DFT results

(101)-oriented alpha-cristobalite SiO₂ with 4.9 Q3 Si-OH surface sites per nm², band of the bend of OH bonded to Si (mixed with the Si-O stretch of OH bonded to Si; the 3rd highest in wavenumber of 3 such; 2 modes per cell) at the reacting site before the step Sn-O-H* + HfCl4 → Sn-O-HfCl3* + HCl (earlier: SnCl4 binds at O-H and loses Cl as HCl, then H2O replaces the grafted group's Cl with OH, releasing HCl (three times)), cell covering 1.6 square nanometres by rev-vdW-DF2 (remark: not checked against measurements) -> infrared band strength per cell for out-of-plane polarisation 2.8 km/mol